{"compound": "junction between CdTe and CdMgTe (Cd fraction 0.5) on a (001) CdTe substrate", "method": "HSE06+SOC", "E_c(Cd₀.₅Mg₀.₅Te) - E_c(CdTe) [eV]": 0.468, "E_v(CdTe) - E_v(Cd₀.₅Mg₀.₅Te) [eV]": 0.315, "calculated energy gap of CdTe [eV]": 1.27, "calculated energy gap of Cd₀.₅Mg₀.₅Te [eV]": 2.05}
{"compound": "junction between Al₀.₅₆₂₅Ga₀.₄₃₇₅As₀.₀₆₂₅P₀.₉₃₇₅ and AlGaAs (Al fraction 0.625) on a (001) GaAs substrate", "method": "HSE06+SOC", "E_c(Al₀.₆₂₅Ga₀.₃₇₅As) - E_c(Al₀.₅₆₂₅Ga₀.₄₃₇₅As₀.₀₆₂₅P₀.₉₃₇₅) [eV]": 0.391, "E_v(Al₀.₅₆₂₅Ga₀.₄₃₇₅As₀.₀₆₂₅P₀.₉₃₇₅) - E_v(Al₀.₆₂₅Ga₀.₃₇₅As) [eV]": -0.250, "calculated energy gap of Al₀.₅₆₂₅Ga₀.₄₃₇₅As₀.₀₆₂₅P₀.₉₃₇₅ [eV]": 1.81, "calculated energy gap of Al₀.₆₂₅Ga₀.₃₇₅As [eV]": 1.95}
{"compound": "junction between β-(Al₀.₃₇₅Ga₀.₆₂₅)₂O₃ and β-(Al₀.₂₅Ga₀.₇₅)₂O₃ on a (2̄01) β-Al₁.₅Ga₀.₅O₃ substrate", "method": "a dielectric-dependent hybrid+SOC", "E_c(β-(Al0.25Ga0.75)2O3) - E_c(β-(Al0.375Ga0.625)2O3) [eV]": -0.256, "calculated energy gap of β-(Al0.375Ga0.625)2O3 [eV]": 6.10, "calculated energy gap of β-(Al0.25Ga0.75)2O3 [eV]": 5.75}
{"compound": "junction between AlGaP (Al fraction 0.1875) and Al₀.₃₇₅Ga₀.₆₂₅As₀.₆₂₅P₀.₃₇₅ on a (001) Al₀.₃₇₅Ga₀.₆₂₅P substrate", "method": "HSE06+SOC", "E_c(Al₀.₃₇₅Ga₀.₆₂₅As₀.₆₂₅P₀.₃₇₅) - E_c(Al₀.₁₈₇₅Ga₀.₈₁₂₅P) [eV]": -0.102, "E_v(Al₀.₁₈₇₅Ga₀.₈₁₂₅P) - E_v(Al₀.₃₇₅Ga₀.₆₂₅As₀.₆₂₅P₀.₃₇₅) [eV]": -0.365, "calculated energy gap of Al₀.₁₈₇₅Ga₀.₈₁₂₅P [eV]": 2.24, "calculated energy gap of Al₀.₃₇₅Ga₀.₆₂₅As₀.₆₂₅P₀.₃₇₅ [eV]": 1.78}